First-principles data

At the r²SCAN level, ZrPbBa$_2$O$_6$ (space group Fm-3m) shows a mean Bader charge (Ba) of 1.60 e, a mean Bader charge (Pb) of 2.16 e, a mean Bader charge (Zr) of 2.63 e and a mean Bader charge (O) of -1.33 e.
According to r²SCAN, KRuF6 (space group R-3m) has a mean Bader charge (K) of 0.93 e, a mean Bader charge (Ru) of 2.54 e and a mean Bader charge (F) of -0.58 e.
At the r²SCAN level, manganese aluminum (MnAl) (space group Pnma) shows a mean Bader charge (Mn) of -0.49 e and a mean Bader charge (Al) of 0.49 e.
At the r²SCAN level, BiRhY (space group Pnma) shows a mean Bader charge (Y) of 1.68 e, a mean Bader charge (Rh) of -1.20 e and a mean Bader charge (Bi) of -0.48 e.
At the r²SCAN level, AlCu$_4$Sc (space group F-43m) shows a mean Bader charge (Sc) of 1.57 e, a mean Bader charge (Cu) of -0.52 e and a mean Bader charge (Al) of 0.51 e.
According to r²SCAN, Al$_6$Au$_2$Pt (space group Immm) has a mean Bader charge (Pt) of -4.29 e, a mean Bader charge (Au) of -3.53 e and a mean Bader charge (Al) of 1.89 e.
At the r²SCAN level, Ga$_3$PtCe (space group I4mm) shows a mean Bader charge (Ce) of 1.56 e, a mean Bader charge (Pt) of -1.53 e and a mean Bader charge (Ga) of -0.01 e.
At the r²SCAN level, La12Ni6P (space group Im-3) shows a mean Bader charge (La) of 0.88 e, a mean Bader charge (Ni) of -1.38 e and a mean Bader charge (P) of -1.88 e.
According to r²SCAN, Al$_3$Zn$_2$La$_2$ (space group C2/m) has a mean Bader charge (La) of 1.25 e, a mean Bader charge (Zn) of -0.99 e and a mean Bader charge (Al) of -0.17 e.
At the r²SCAN level, MgSr$_3$GeN$_4$ (space group Pnna) shows a mean Bader charge (Sr) of 1.46 e, a mean Bader charge (Mg) of 1.66 e, a mean Bader charge (Ge) of 1.75 e and a mean Bader charge (N) of -1.95 e.
At the r²SCAN level, MnFeRu2 (space group Imm2) shows a mean Bader charge (Mn) of 0.62 e, a mean Bader charge (Fe) of 0.33 e and a mean Bader charge (Ru) of -0.48 e.
According to r²SCAN, CaPd2Ag10 (space group Fmmm) has a mean Bader charge (Ca) of 1.48 e, a mean Bader charge (Pd) of -0.34 e and a mean Bader charge (Ag) of -0.08 e.
At the r²SCAN+rVV10 level, C$_4$H$_2$OS$_4$ (space group P2$_1$/c) shows a mean Bader charge (C) of 0.01 e, a mean Bader charge (H) of 0.11 e, a mean Bader charge (O) of -1.19 e and a mean Bader charge (S) of 0.23 e.
At the r²SCAN+rVV10 level, C$_2$H$_8$Li$_2$N$_{10}$O$_3$ (space group P-1) shows a mean Bader charge (Li) of 0.90 e, a mean Bader charge (C) of 1.57 e, a mean Bader charge (O) of -1.30 e, a mean Bader charge (N) of -0.57 e and a mean Bader charge (H) of 0.58 e.
At the r²SCAN+U level, MnFe$_2$Ti$_3$P$_6$O$_{24}$ (space group P1) shows a mean Bader charge (Mn) of 1.63 e, a mean Bader charge (Fe) of 1.59 e, a mean Bader charge (Ti) of 2.48 e, a mean Bader charge (P) of 3.90 e and a mean Bader charge (O) of -1.49 e.
At the r²SCAN+rVV10 level, PtRaCl$_5$ (space group C2/c) shows a mean Bader charge (Ra) of 1.69 e, a mean Bader charge (Pt) of 0.86 e and a mean Bader charge (Cl) of -0.51 e.